DFT results

amorphous Ga-Zn oxide (Ga:Zn = 1:2), O atom (of a hydroxyl; neighbours Ga at 1.88 Å (which has 4 O), Zn at 1.98 Å (4 O), Zn at 2.24 Å (5 O); H at 1.003 Å; 1.0 Å from the defect) at interstitial H (charge +1; as a hydroxyl; nearest metals Ga at 2.4 Å, Zn at 2.5 Å, Zn at 2.5 Å, Zn at 2.6 Å and Zn at 2.8 Å) by DFT-r2SCAN (remark: such values missed their lab check; a learned potential made the glass; includes a lasting rearrangement of the glass) -> quadrupole coupling C_Q of ¹⁷O -4.58 MHz, field-gradient asymmetry η 0.81
amorphous oxide of In and Ga in the atomic ratio 1:2, O atom (bonded to 1 In and 2 Ga; 2.85 Å from the defect) at interstitial H (charge -1; as H on metal; nearest metals In at 1.8 Å, Ga at 2.1 Å, Ga at 3.1 Å, Ga at 3.4 Å and Ga at 3.7 Å) by DFT-r2SCAN (remark: such values missed their lab check; a learned potential made the glass; usually not the lowest form at this charge) -> quadrupole coupling C_Q of ¹⁷O 6.27 MHz, field-gradient asymmetry η 0.20
amorphous mixed oxide of indium, gallium and zinc in the atomic proportions 2:3:1, O atom (bonded to 3 Ga at 1.89 to 1.95 Å), defect-free, quenched sample 2 by HSE06 on r²SCAN geometries (remark: such values missed their lab check; a learned potential made the glass) -> quadrupole coupling C_Q of ¹⁷O 4.98 MHz
amorphous mixed oxide of indium, gallium and zinc in the atomic proportions 3:1:2, O atom (bonded to 3 In; 3.96 Å from the defect) at interstitial H (charge +1; as a hydroxyl; nearest metals In at 2.6 Å, In at 2.7 Å, Ga at 2.9 Å, In at 3.0 Å and Ga at 3.1 Å) by DFT-r2SCAN (remark: such values missed their lab check; a learned potential made the glass) -> quadrupole coupling C_Q of ¹⁷O 5.23 MHz, field-gradient asymmetry η 0.36
a-InGaZnO4 model prepared by cooling at 270 K/ps, O atom (bonded to 2 In and 1 Ga; to 2 In and 2 Ga without the defect; 3.14 Å from the defect) at an O vacancy holding two H (charge 0; as two H on metals; the missing O was bonded to 1 In, 1 Ga and 2 Zn; nearest metals Ga at 1.9 Å, Zn at 2.1 Å, Zn at 3.1 Å, In at 3.3 Å and In at 3.4 Å) by LAK on r²SCAN geometries (remark: such values missed their lab check; a learned potential made the glass; includes a lasting rearrangement of the glass) -> quadrupole coupling C_Q of ¹⁷O 4.40 MHz
amorphous mixed oxide of indium, gallium and zinc in the atomic proportions 10:1:1, O atom (bonded to 3 In; 2.68 Å from the defect) at interstitial H (charge -1; as H on metal; nearest metals In at 1.8 Å, In at 1.8 Å, In at 3.2 Å, In at 3.3 Å and In at 3.5 Å) by HSE06 on r²SCAN geometries (remark: such values missed their lab check; a learned potential made the glass; usually not the lowest form at this charge; includes a lasting rearrangement of the glass) -> quadrupole coupling C_Q of ¹⁷O 3.43 MHz
amorphous mixed oxide of indium, gallium and zinc in the atomic proportions 1:4:1, O atom (bonded to 1 In, 1 Ga and 1 Zn; 2.39 Å from the defect) at an O vacancy (charge +2; the missing O was bonded to 2 In and 1 Ga; nearest metals Ga at 2.2 Å, In at 2.5 Å, In at 2.6 Å, Ga at 3.1 Å and In at 3.4 Å) by LAK on r²SCAN geometries (remark: such values missed their lab check; a learned potential made the glass) -> quadrupole coupling C_Q of ¹⁷O 4.96 MHz
amorphous mixed oxide of indium, gallium and zinc in the atomic proportions 1:3:6, O atom (bonded to 1 In, 1 Ga and 2 Zn at 1.87 to 2.24 Å) (the lower in coupling of 2 such), defect-free, quenched sample 3 by DFT-r2SCAN (remark: such values missed their lab check; a learned potential made the glass) -> quadrupole coupling C_Q of ¹⁷O -3.48 MHz, field-gradient asymmetry η 0.74
amorphous In-Ga-Zn oxide (In:Ga:Zn = 2:1:1), O atom (bonded to 1 In and 2 Ga; 3.85 Å from the defect) at an O vacancy holding two H (charge +2; as one H on metal and a hydroxyl; the missing O was bonded to 1 In, 1 Ga and 1 Zn; nearest metals Ga at 1.8 Å, Zn at 2.1 Å, In at 2.1 Å, Ga at 3.0 Å and Zn at 3.6 Å) by DFT-r2SCAN (remark: such values missed their lab check; a learned potential made the glass; includes a lasting rearrangement of the glass) -> quadrupole coupling C_Q of ¹⁷O 4.43 MHz, field-gradient asymmetry η 0.58
amorphous oxide of Ga and Zn in the atomic ratio 5:1, O atom (bonded to 3 Ga; to 4 Ga without the defect; 3.39 Å from the defect) at interstitial H (charge -1; as H on metal; nearest metals Ga at 1.6 Å, Ga at 2.4 Å, Ga at 2.9 Å, Ga at 3.0 Å and Zn at 3.1 Å) by DFT-r2SCAN (remark: such values missed their lab check; a learned potential made the glass; usually not the lowest form at this charge) -> quadrupole coupling C_Q of ¹⁷O 3.40 MHz, field-gradient asymmetry η 0.67
amorphous In-Ga-Zn oxide (In:Ga:Zn = 2:1:2), O atom (bonded to 3 Zn at 1.93 to 1.97 Å), defect-free, quenched sample 4 by LAK on r²SCAN geometries (remark: such values missed their lab check; a learned potential made the glass) -> quadrupole coupling C_Q of ¹⁷O 3.51 MHz
amorphous oxide of In and Zn in the atomic ratio 1:3, O atom (bonded to 1 In and 3 Zn; 3.83 Å from the defect) at interstitial H (charge +1; as a hydroxyl; nearest metals Zn at 2.5 Å, Zn at 2.5 Å, Zn at 2.6 Å, Zn at 2.6 Å and Zn at 2.6 Å) by HSE06 on r²SCAN geometries (remark: such values missed their lab check; a learned potential made the glass; includes a lasting rearrangement of the glass) -> quadrupole coupling C_Q of ¹⁷O -2.22 MHz
amorphous mixed oxide of indium, gallium and zinc in the atomic proportions 4:2:3, O atom (bonded to 4 Zn; 3.35 Å from the defect) at an O vacancy holding one H (charge +1; as H on metal; the missing O was bonded to 1 In, 1 Ga and 2 Zn; nearest metals Zn at 1.9 Å, Zn at 2.0 Å, Ga at 2.9 Å, Ga at 3.0 Å and In at 3.7 Å) by LAK on r²SCAN geometries (remark: such values missed their lab check; a learned potential made the glass; includes a lasting rearrangement of the glass) -> quadrupole coupling C_Q of ¹⁷O -1.38 MHz
amorphous In2O3 (a-In2O3), O atom (bonded to 4 In; 3.94 Å from the defect) at an O vacancy (charge 0; the missing O was bonded to 4 In; nearest metals In at 1.6 Å, In at 1.8 Å, In at 2.4 Å, In at 2.5 Å and In at 3.7 Å) by LAK on r²SCAN geometries (remark: such values missed their lab check; a learned potential made the glass; the sign means little, as η is near 1) -> quadrupole coupling C_Q of ¹⁷O 1.42 MHz
amorphous oxide of In and Zn in the atomic ratio 5:1, O atom (bonded to 4 In at 2.15 to 2.33 Å), defect-free, quenched sample 1 by DFT-r2SCAN (remark: such values missed their lab check; a learned potential made the glass) -> quadrupole coupling C_Q of ¹⁷O -2.53 MHz, field-gradient asymmetry η 0.57
amorphous mixed oxide of indium, gallium and zinc in the atomic proportions 3:1:1, O atom (bonded to 3 In; 2.37 Å from the defect) at interstitial H (charge -1; as a hydroxyl; nearest metals Ga at 2.3 Å, In at 2.5 Å, In at 2.5 Å, In at 2.8 Å and Ga at 2.9 Å) by HSE06 on r²SCAN geometries (remark: such values missed their lab check; a learned potential made the glass; it may ionize in a larger cell; metals trap two of the electrons, and in HSE06 such forms are almost never as stable as charge +1; includes a lasting rearrangement of the glass) -> quadrupole coupling C_Q of ¹⁷O 5.94 MHz